Simulation summary

AlZn<sub>2</sub>NaSe<sub>4</sub> in P1, triclinic by N12 → volume per atom 24.3 Å³/atom
MgSnPb<sub>2</sub>Te<sub>4</sub> in R-3m, rhombohedral by r2SCAN → volume per atom 32.1 Å³/atom